DFT results

Q: What does HSE06-D3(BJ)//r²SCAN+rVV10 give for a neutral Ga atom on Si's site in adsorbate-free Si(001)-(2×1) (2.36 nm² cell) (remark: r2SCAN+rVV10 missed its lab check; includes a rearrangement of the surface; its electronic state is in doubt; may include the trapping of the dopant's carrier)?
A: The segregation energy from the ninth atomic layer to the fourth atomic layer (under a dimer row) (negative if favourable) is -0.35 eV.